crystal  symmetry  method  result
monoclinic W5Mo7  C2/m, #12  r2SCAN meta-GGA  nearest neighbours (Mo–Mo) 2.73 Å; nearest neighbours (W–Mo) 2.73 Å
BaCa3Si10O6N12  P1  r2SCAN meta-GGA  nearest neighbours (Si–O) 1.61 Å; nearest neighbours (Si–N) 1.65 Å; nearest neighbours (Ca–O) 2.20 Å; nearest neighbours (Ba–N) 2.75 Å
tetragonal Ba2Au4GaGe3  P-4m2, #115  r2SCAN meta-GGA  nearest neighbours (Au–Ge) 2.65 Å; nearest neighbours (Au–Ga) 2.66 Å; nearest neighbours (Ba–Au) 3.51 Å
orthorhombic La3Rh2Cu2Si4  Immm, #71  r2SCAN meta-GGA  nearest neighbours (Cu–Si) 2.38 Å; nearest neighbours (Rh–Si) 2.43 Å; nearest neighbours (La–Si) 3.17 Å; nearest neighbours (La–Cu) 3.18 Å
V2CrNi  P4/mmm  r2SCAN meta-GGA  nearest neighbours (V–Cr) 2.53 Å; nearest neighbours (V–Ni) 2.53 Å
NiCr2GeO6  R3  r2SCAN+U  nearest neighbours (Ge–O) 1.86 Å; nearest neighbours (Cr–O) 1.96 Å; nearest neighbours (Ni–O) 2.00 Å
monoclinic Cs2Se5  C2/m, #12  r2SCAN+rVV10  nearest neighbours (Se–Se) 2.35 Å; nearest neighbours (Cs–Se) 3.65 Å
tetragonal Ca2Ir3PdGe4  P-4m2, #115  r2SCAN meta-GGA  nearest neighbours (Ir–Ge) 2.43 Å; nearest neighbours (Pd–Ge) 2.51 Å; nearest neighbours (Ca–Ir) 3.21 Å
tetragonal SrIn  I4/mmm, #139  r2SCAN meta-GGA  nearest neighbours (In–In) 3.20 Å; nearest neighbours (Sr–In) 3.49 Å
MgPu2I6  C2/m  r2SCAN+rVV10  nearest neighbours (Mg–I) 2.93 Å; nearest neighbours (Pu–I) 3.14 Å
trigonal MgCoIO6  P312, #149  r2SCAN meta-GGA  nearest neighbours (Co–O) 1.89 Å; nearest neighbours (I–O) 1.89 Å; nearest neighbours (Mg–O) 2.14 Å
hexagonal La6In2Ge  P-62m, #189  r2SCAN meta-GGA  nearest neighbours (La–Ge) 3.18 Å; nearest neighbours (La–In) 3.30 Å